Sn4Pd15Dy (P4/mmm) by r²SCAN → mean atomic volume 16.2 Å3/atom